Simulation summary

LDA predicts that a bilayer of GaSe-type Ga2SSe (Se-Ga-Ga-S from the bottom) on HfS2 midway between AbC AccA and AbC BaaB stacking (sites lettered from the bottom, anions in capitals, strained to a common lattice) (remark: not checked against measurements) has an energy relative to AbC AccA stacking of 22.12 meV per unit cell, an interlayer gap Δz between the interfacial atomic planes of 3.103 Å and a dipole potential step (upper vacuum relative to lower vacuum) of -138.0 mV.
rev-vdW-DF2 predicts that a bilayer of GaSe-type Ga2SeTe (Se-Ga-Ga-Te from the bottom) on SnSe2 in AbC CbbC stacking (sites lettered from the bottom, anions in capitals, strained to a common lattice) (remark: not checked against measurements; rough, as the gap is nearly or fully closed; sensitive to the choice of valence shells) has an energy relative to AbC AccA stacking of 82.13 meV per unit cell and an interlayer gap Δz between the interfacial atomic planes of 3.816 Å.
rev-vdW-DF2 predicts that a bilayer of GaSe-type Ga2SSe (S-Ga-Ga-Se from the bottom) on ZrS2 in AbC CbbC stacking (stacking listed bottom to top, anions in uppercase, layers strained to a common in-plane lattice constant) (remark: not checked against measurements; sensitive to the choice of valence shells) has an energy relative to AbC AccA stacking of 68.60 meV per unit cell and an interlayer gap Δz between the interfacial atomic planes of 3.581 Å.
rev-vdW-DF2 gives a bilayer of GaSe-type GaInS2 (S-In-Ga-S from the bottom) on ZrS2 midway between AbC AccA and AbC BaaB stacking (stacking listed bottom to top, anions in uppercase, layers strained to a common in-plane lattice constant) (remark: not checked against measurements) an energy relative to AbC AccA stacking of 19.57 meV per unit cell, an interlayer gap Δz between the interfacial atomic planes of 3.087 Å and a dipole potential step (upper vacuum relative to lower vacuum) of 375.2 mV.
LDA gives a bilayer of GaSe-type GaInS2 (S-In-Ga-S from the bottom) on SnS2 in AbC BaaB stacking (stacking listed bottom to top, anions in uppercase, layers strained to a common in-plane lattice constant) (remark: not checked against measurements) an energy relative to AbC AccA stacking of 11.28 meV per unit cell, an interlayer gap Δz between the interfacial atomic planes of 2.874 Å, a dipole potential step (upper vacuum relative to lower vacuum) of 391.7 mV, an in-plane rigid-layer mode frequency of 16.7 1/cm and an interlayer breathing mode of rigid layers of 29.8 1/cm.
HSE06-D3(BJ) on r2SCAN+rVV10 geometries predicts that a bilayer of GaSe-type GaInSe2 (Se-Ga-In-Se from the bottom) on ZrSe2 in AbC CbbC stacking (sites lettered from the bottom, anions in capitals, strained to a common lattice) (remark: not checked against measurements; sensitive to the layer spacing, which this method didn't relax) has an energy relative to AbC AccA stacking of 122.91 meV per unit cell.